[TASK on r²SCAN geometries] Ce-doped α-Ga2O3 (R-3c) with 3.12% of the Ga sites substituted (1.3×10²¹ cm⁻³), neutral dopants in a periodic supercell, undoped r2SCAN lattice parameters, without SOC (remark: not checked against measurements; dopant states pin the Fermi level, so the carrier count is an estimate): share of the conduction band edge on Ce = 1.1 %, spin splitting of the conduction band edge (minority minus majority) = 0.009 eV